[optB88-vdW//rev-vdW-DF2] CF3CHO* on Rh(211) (remark: the same calculation in rev-vdW-DF2 missed its lab check on binding energies): harmonic Gibbs free energy of adsorption at 10 Pa and 200 °C = -0.27 eV, harmonic Gibbs free energy of adsorption at 10 Pa and 300 °C = 0.00 eV, harmonic Gibbs free energy of adsorption at 10 Pa and 400 °C = 0.28 eV
[r2SCAN+rVV10//rev-vdW-DF2] Ru(Me-amd)2(CO)2 adsorbed on Ru(0001), Me-amd: N,N'-dimethylacetamidinate (remark: the same calculation in rev-vdW-DF2 missed its lab check on binding energies): harmonic Gibbs free energy of adsorption at 10 Pa and 200 °C = -2.41 eV, harmonic Gibbs free energy of adsorption at 10 Pa and 300 °C = -2.00 eV, harmonic Gibbs free energy of adsorption at 10 Pa and 400 °C = -1.61 eV